Calculated properties

crystal  symmetry  system  method  result
Cu2ZnSnS4  I-4  Cd substituting for Cu (site 1 of 2), under +2% of biaxial strain in the (001) plane, 1 in 8  PBEsol  lattice parameter a 5.490 Å; unit-cell parameter c 10.70 Å; ⟨d⟩ from the doped site to its 4 NNs 2.517 Å; ΔV/V (per-atom volumes) 2.243 %
BiPb  #123  -  PBEsol  lattice parameter a 3.452 Å; unit-cell parameter c 5.086 Å; mass per unit volume 11.40 g/cm^3; average nearest-neighbor distance 3.452 Å; separation of the closest pair of atoms 3.452 Å
AlNiCo$_{2}$  #139  Cd$_{Al}$, 11.1% Cd  PBE  lattice parameter a 3.551 Å; unit-cell parameter c 7.377 Å; ⟨d⟩ from the doped site to its 12 NNs 2.613 Å; ΔV/V (per-atom volumes) 1.747 %
ZnHgTe$_{2}$  #156  -  PBE  lattice parameter a 4.525 Å; unit-cell parameter c 7.471 Å; mass per unit volume 6.533 g/cm^3; average nearest-neighbor distance 2.737 Å; separation of the closest pair of atoms 2.684 Å
AlPd$_{5}$I$_{2}$  -  S$_{I}$ in a sheet, 1 in 8  PBEsol  lattice parameter a 3.997 Å; separation of the outermost nuclei along the surface normal 7.290 Å; ⟨d⟩ from the doped site to its 4 NNs 2.345 Å; relative change in area per atom -1.432 %
Hf$_{2}$MgN$_{3}$I  #123  -  r2SCAN  lattice parameter a 3.167 Å; unit-cell parameter c 10.47 Å
Cd$_{4}$SeTe$_{3}$  #160  substitutional vanadium impurity at the Cd site (site 1 of 4), 6.25% V  PBEsol  lattice parameter a 4.520 Å; unit-cell parameter c 44.11 Å; ⟨d⟩ from the doped site to its 4 NNs 2.659 Å; ΔV/V (per-atom volumes) -0.762 %
Mg3CdZn2O6  P3m1  N substituting for O (next to 3 Cd and 1 Mg), 4.17% N  LDA  lattice parameter a 3.259 Å; unit-cell parameter c 15.85 Å; ⟨d⟩ from the doped site to its 4 NNs 2.089 Å; ΔV/V (per-atom volumes) 0.124 %